Computed values

AuCuIn₄ in P4/mmm by OFR2 -> DOS within ~0.2 eV of EF 0.337 states/eV per atom
Zn₃WN₄ in I4̄2m, -1% biaxial strain in the (100) plane by DFT-PBEsol -> volume per atom 11.9 A^3/atom
V₅Ni in Cmmm, at 6 GPa by DFT-PBEsol -> volume per atom 12.1 A^3/atom
Ba2STe in R3m by mBEEF -> calculated lowest direct band-gap energy E_dir 3.182 eV
Na₂InScS₄ in P3̄m1 by DFT-PBEsol -> Debye temperature ΘD from the average sound velocity 349.2 K
Na₂SrSnCl₆ in R3 by DFT-HSE06 -> formation energy per atom -1.87 eV/atom
ordered TiTa₀.₅Nb₁.₅ in P3m1, on the lattice of Ti2TaW3 by DFT-r2SCAN -> average nearest-neighbour interatomic distance 2.728 Å, average distance from the Nb site to the atoms in its nearest-neighbour shell 2.850 Å
Sc₂TiN in Immm by DFT-r2SCAN -> formation energy per atom -1.06 eV/atom
CoPt3Al4 in R3 by EAM (force field) (remark: without LO-TO splitting) -> highest-frequency Γ mode without LO–TO splitting 324 cm-1
Mn₂Fe₇ in P3̄1m by DFT-PBEsol (remark: not the ground state; doubtful) -> c33 657.1 GPa, c44 153.1 GPa, VRH Poisson's ratio 0.268, polycrystalline longitudinal sound velocity 7.720 km s⁻¹, polycrystalline transverse sound velocity 4.348 km s⁻¹, Debye temperature ΘD from the average sound velocity 669.1 K
YGe₃ in Cmcm by HSE03 -> volume per atom 20.6 A^3/atom
KGaGeS₄ in I4̄ by DFT-r2SCAN -> ε(0) 7.4
Hg2AsI2 in P-1 by HSE06+D3(BJ) -> lowest Γ-point phonon frequency excluding acoustic modes (imaginary reported as negative) 27.27 cm-1
Li₃Ga in Fm3̄m by DFT (LDA) -> volume per atom 14.6 A^3/atom
K2NiF4-type C2S, +3% biaxial strain in the (100) plane by DFT-PBEsol -> E_strain 18.01 meV per atom, mean in-plane stress σ∥ (positive = tensile) 8.725 GPa
PtNi₅ in P4/mmm by DFT-PBEsol -> volume per atom 11.3 A^3/atom